Formula, Space group, System, Method, Remark, Result
H/Si(001)-(2×1) (fully covered apart from the reacting sites), -, "band of the symmetric C-H stretch of CH3 bonded to Si (one mode per cell) at the reacting site after the step SiH3CH3(g) → SiH3* + CH3* (at the two atoms of one dimer (bare Si and bare Ge)), 2.4 nm² per periodic cell", rev-vdW-DF2, the product may have lower forms, vibrational frequency in the harmonic approximation 2925 cm-1
wurtzite AlN, P63mc, "B on Al's site next to a vacancy of N, charge +1, Cs symmetry, local vibrational mode: the highest of 2", PBEsol at r2SCAN's lattice, may lie within the host's longitudinal optical band, vibrational frequency in the harmonic approximation 966 cm-1
a-SiO2 surface at a coverage of 4.1 OH/nm², -, "band of the antisymmetric Si-O stretch of O bonded to Mo and Si (one mode per cell) at the reacting site after the step O-H* + (O)2MoCl3* → (O)3MoCl2* + HCl (earlier: MoCl5 binds at O-H and loses Cl as HCl, then the grafted group loses Cl as HCl to another O-H), 1.5 nm² per periodic cell", rev-vdW-DF2, "such values missed their lab check in r2SCAN+rVV10; one small patch, and a learned potential made the glass; the product may have lower forms", vibrational frequency in the harmonic approximation 785 cm-1
clean (110) surface of molybdenum, -, "band of the antisymmetric C-H stretch of CH3 bonded to three Mo (the lower in wavenumber of 2 such; one mode per cell) at the reacting site after the step NMe2* → NMe* + CH3* (earlier: NMe2 is adsorbed alone), 1.1 nm² per periodic cell", r2SCAN+rVV10, such values missed their lab check in r2SCAN+rVV10; the product may have lower forms, vibrational frequency in the harmonic approximation 2773 cm-1; anharmonic frequency (Morse estimate) 2619 cm-1; vibrational wavenumber in the harmonic approximation with hydrogen exchanged for deuterium 2045 cm-1
H/Ge(001)-(2×1) (fully covered apart from the reacting sites), -, "band of the rock of GeH3 bonded to Ge (4 modes per cell) at the reacting site after the step Ge2H6(g) → GeH3* + GeH3* (at the two atoms of one dimer (bare Ge and bare Ge)), 2.6 nm² per periodic cell", rev-vdW-DF2, the product may have lower forms, intensity-weighted band center in the harmonic approximation 430 cm-1
pristine (0001) facet of alpha-Al2O3, -, "gain peak (mostly the antisymmetric deformation of CH3 bonded to N; the lower in wavenumber of 2 such) in the infrared difference spectrum (after less before, reacting groups only, field normal to the surface, 20 cm-1 line width) of the step SiMe2(NMe2)2 → SiMe2(NMe2)* + NMe2*, 1.4 nm² per periodic cell", r2SCAN+rVV10, "such values missed their lab check in r2SCAN+rVV10; other bonds also changed, which the equation doesn't show; the product may have lower forms", vibrational frequency in the harmonic approximation 1459 cm-1
4H-SiC, -, "sulfur–silicon complex (S_C–Si_C), 4H polytype, charge +2, C1 symmetry, local vibrational mode: the 2nd highest of 3, in a phonon gap", PBEsol at r2SCAN's lattice, "its lab check passed, but had no case like this", vibrational frequency in the harmonic approximation 664 cm-1
wurtzite GaN, P63mc, "S on N's site next to a vacancy of Ga, charge -2, Cs symmetry, local vibrational mode: the 3rd highest of 4, in a phonon gap", PBEsol at r2SCAN's lattice, "its lab check passed, but had no case like this", vibrational frequency in the harmonic approximation 377 cm-1
clean (0001) surface of ruthenium, -, "loss peak (mostly the antisymmetric C-H stretch of CH3 bonded to C) in the infrared difference spectrum (after less before, reacting groups only, field normal to the surface, 20 cm-1 line width) of the step Et* → CH2=CH2* + H* (earlier: Et is adsorbed alone), 1.0 nm² per periodic cell", r2SCAN+rVV10, such values missed their lab check in r2SCAN+rVV10; the product may have lower forms, vibrational frequency in the harmonic approximation 3072 cm-1
β-Si3N4(0001) with surface densities of 6.0 nm⁻² for NH2 and 6.0 nm⁻² for NH, -, "band of the antisymmetric N-H stretch of NH2 bonded to Si (one mode per cell) at the reacting site after the step Ru(chd)(CO)3 → Ru(chd)(CO)2* + CO (chd = 1,3-cyclohexadiene), 1.5 nm² per periodic cell", r2SCAN+rVV10, such values missed their lab check in r2SCAN+rVV10; the product may have lower forms, vibrational frequency in the harmonic approximation 3566 cm-1; anharmonic frequency (Morse estimate) 3408 cm-1; vibrational wavenumber in the harmonic approximation with hydrogen exchanged for deuterium 2626 cm-1
clean (111) surface of rhodium, -, "band of the rock of CH2 bonded to C and Rh (one mode per cell) at the reacting site after the step ZnEt2 → ZnEt* + Et*, 1.0 nm² per periodic cell", DFT-PBEsol, such values missed their lab check in r2SCAN+rVV10; the product may have lower forms, vibrational frequency in the harmonic approximation 563 cm-1
monoclinic ZrO2, P21/c, "Mg on Zr's site next to N on O's site, charge 0, at a 3-fold site of O, C1 symmetry, local vibrational mode: the only one, mainly a stretch of O-N", PBEsol at r2SCAN's lattice, "its lab check passed, but had no case like this", vibrational frequency in the harmonic approximation 1067 cm-1
GaAs, -, "magnesium–oxygen complex (Mg_Ga–O_As), charge -2, Cs symmetry, local vibrational mode: the highest of 3", HSE06 at r2SCAN's lattice, -, "harmonic mode frequency ω (64-site supercell, Brillouin zone sampled at one point) 529 cm-1"
ordered Hf0.5Zr0.5O2, No. 7, "aluminum–nitrogen complex (Al_Zr–N_O), polar orthorhombic phase, Hf and Zr in alternate (001) planes, charge +1, at a 3-fold site of O, C1 symmetry, local vibrational mode: the only one, mainly a stretch of O-N", HSE06 at r2SCAN's lattice, "its lab check passed, but had no case like this", vibrational frequency in the harmonic approximation 1001 cm-1
a-HfO2 surface at a coverage of 6.7 OH/nm², -, "band of the O-H stretch of weakly hydrogen-bonded OH bonded to two Hf (the lower in wavenumber of 2 such; one mode per cell) at the reacting site after the step O-H* + HfCl4 → O-HfCl3* + HCl, 1.2 nm² per periodic cell", rev-vdW-DF2, "such values missed their lab check in r2SCAN+rVV10; one small patch, and a learned potential made the glass; the product may have lower forms", vibrational frequency in the harmonic approximation 3535 cm-1
a-InGaZnO4 surface at a coverage of 6.9 OH/nm², -, "band of the C-C stretch of CH3 bonded to C (mixed with the rock of CH3 bonded to C; the 2nd highest in wavenumber of 3 such; one mode per cell) at the reacting site before the step O-H* + O-SiH2(NHtBu)* → (O)2SiH2* + tBuNH2 (earlier: SiH2(NHtBu)2 binds at O-H and loses NHtBu as tBuNH2), 1.2 nm² per periodic cell", r2SCAN+rVV10, "such values missed their lab check in r2SCAN+rVV10; one small patch, and a learned potential made the glass", vibrational frequency in the harmonic approximation 919 cm-1; vibrational wavenumber in the harmonic approximation with hydrogen exchanged for deuterium 734 cm-1